Computed values

Calculations on the gas-phase protolysis Ni(CH2CHCH2)Cp + CH3C(O)OH → Ni(CH3C(O)O)Cp + CH3CHCH2 with r2SCAN-D4//ωB97X-D3(BJ) (remark: the same calculation in ωB97M-V missed its lab check on activation energies; spin-contaminated; part of the path wasn't followed, so the barrier may be higher) yield an activation enthalpy at 298 K relative to the separated reactants on the singlet surface of 70.1 kJ mol⁻¹. Calculations on a single interstitial Mg atom in a-TaB$_{2}$ (relaxed from the largest voids, site-averaged) with RPBE on r2SCAN geometries (remark: not checked against measurements; a learned potential made the glass) yield a solution energy referenced to bulk Mg of 1.36 eV.